Computed values

Q: What does ωB97M-V//ωB97X-D3(BJ) give for gaseous SnCl2(NH3) (name: amminedichlorotin)?
A: The Sn 5p weight in the excess-electron MO of the fragmented anion is 88 %, the Cl 3p weight in the excess-electron MO of the fragmented anion is 9 % and the root-mean-square (RMS) radius of the attached electron's orbital in the fragmented anion is 2.1 Å.